Computed values

crystal  symmetry  case  functional  electron affinity [eV]
Na2La2Sb2O  Imm2  (100)-oriented surface, 4.7 Å film  PBE  2.18